DFT results

| formula | space group | case | theory | remark | electronic DOS in a window of about ±0.2 eV centered on the Fermi energy [states/eV per atom] |
|---|---|---|---|---|---|
| rhombohedral Sb | R-3m | (11-20) surface, 15.1 Å film | GGA-PBEsol | doubtful | 0.170 |
| Ti$_{3}$GaBe$_{2}$ | P$\bar{3}$m1 | (10$\bar{1}$0) face, 3.7 Å thick film | GGA-PBEsol | - | 1.215 |